| compound | symmetry | case | functional | result |
|---|---|---|---|---|
| beta-Ga2O3 | - | complex formed by a silicon substitutional on gallium and a lithium substitutional on gallium, net charge +1, gallium site of coordination number 4, defect symmetry C1 | RPBE at r2SCAN's lattice | mean distance from Si to 2 O neighbours (for the defect's Si) 1.639 Å |
| monoclinic ZrO2 | P21/c | Si on Zr's site next to a vacancy of Zr, charge -4, C1 symmetry | r2SCAN | mean distance from Si to 2 O neighbours (for the defect's Si) 1.582 Å; net spin moment 0 μB |